{"compound": "Co3Cu", "space_group": "P-6m2, No. 187", "method": "PBE", "intraband plasma frequency ω_p (E ∥ c) [eV]": 5.211, "⟨ρλ⟩ (orientational average) [10⁻¹⁶ Ω m²]": 7.525, "bulk resistivity × MFP, basal plane [10⁻¹⁶ Ω m²]": 6.786, "ρλ product along [001] [10⁻¹⁶ Ω m²]": 9.619}
{"compound": "MnFePtNi", "space_group": "P3m1", "method": "PBEsol", "remark": "doubtful", "intraband plasma frequency ω_p (E ∥ c) [eV]": 3.557, "⟨ρλ⟩ (orientational average) [10⁻¹⁶ Ω m²]": 7.346, "bulk resistivity × MFP, basal plane [10⁻¹⁶ Ω m²]": 5.984, "ρλ product along [001] [10⁻¹⁶ Ω m²]": 13.49}